DFT results

- trigonal Ca6N3ClF2 (space group P-3m1, #164): r2SCAN meta-GGA volume 16.5 Å³/atom